{"compound": "Sr4CuO5", "space_group": "R-3m, #166", "method": "DFT-r2SCAN", "formation energy from the elements [eV atom⁻¹]": -2.4}